rev-vdW-DF2 run on surface reaction CoCl2_ad → CoCl_ad + Cl_ad on Si-terminated CoSi2(111) in the presence of 10.8 coadsorbed H per nm², surface cell area 1.12 nm² finished: breaking Co-Cl bond distance at the TS = 2.83 angstrom, magnitude of the TS imaginary frequency with the slab atoms held fixed = 99 cm-1, net Bader charge of the adsorbate at the transition state = -1.13 e, ΔE_ZPE‡ for the forward reaction = -0.01 eV